Simulation summary

LAK ΔSCF on r²SCAN geometries predicts that a Ga atom (neighbours O at 1.81, 1.84, 1.85 and 1.87 Å; nearest metal Ga at 3.02 Å; 3.94 Å from the defect) at an O vacancy (charge +2; the missing O was bonded to 3 Ga; nearest metals Ga at 2.4 Å, Ga at 2.5 Å, Ga at 2.7 Å, Ga at 3.1 Å and Ga at 3.7 Å) in a-Ga2O3 (remark: not checked against measurements; a learned potential made the glass; includes a lasting rearrangement of the glass; without the cell's charged background, about 0.2 eV higher per unit of positive charge) has a core-level Ga 2p binding-energy shift (relative to its element's mean in the defect-free film) of -0.38 eV.
r²SCAN ΔSCF gives a Ga atom (with a share of the trapped electrons; neighbours O at 1.87, 1.99 and 2.07 Å; nearest metal In at 2.62 Å; 1.78 Å from the defect) at an O vacancy holding one H (charge -1; as H on metal; the missing O was bonded to 2 In and 1 Ga; nearest metals In at 1.6 Å, Ga at 1.8 Å, In at 2.5 Å, Ga at 3.1 Å and Ga at 3.3 Å) in amorphous In-Ga oxide (In:Ga = 1:2) (remark: not checked against measurements; a learned potential made the glass; metals trap two of the electrons, and in HSE06 such forms are almost never as stable as charge +1; without the cell's charged background, about 0.2 eV higher per unit of positive charge) a core-level Ga 2p binding-energy shift (relative to its element's mean in the defect-free film) of -0.32 eV.
r²SCAN ΔSCF predicts that a Ga atom (neighbours O at 1.95, 1.95, 1.96 and 1.99 Å; H at 1.69 Å; nearest metal Ga at 2.67 Å; 1.69 Å from the defect) at an O vacancy with one H 2.0 Å away (charge -1; as H on metal; the missing O was bonded to 2 Ga and 2 Zn; the metals nearest to the vacant site are Ga at 1.5 Å, Zn at 1.6 Å, Ga at 2.0 Å, Zn at 2.7 Å and Zn at 2.8 Å) in amorphous Ga-Zn oxide (Ga:Zn = 2:1) (remark: not checked against measurements; a learned potential made the glass; metals trap two of the electrons; without the cell's charged background, about 0.2 eV higher per unit of positive charge) has a core-level Ga 2p binding-energy shift (relative to its element's mean in the defect-free film) of -0.47 eV.